| Compound | Space group | Theory | Remark | E_mix (ref. NbRu2Zn and VRu2Zn, both Fm-3m) [meV/atom] |
|---|---|---|---|---|
| NbV2Ru6Zn3 | Immm | LDA (VWN) | doubtful: it includes the strain energy of another functional's geometry | 5.054 |